DFT results

Calculations on the reaction OH* + N2H4 → NHNH2* + H2O (surface group's replacement) on OH-covered wurtzite ZnO(0001) with 5.6 bridging OH groups per nm² (1.08 nm² surface cell) with r2SCAN+rVV10 (remark: the polar slab has an unscreened field; the product isn't quite the equation's) yield a formed Zn-N bond length in the final state (FS) of 2.11 angstrom.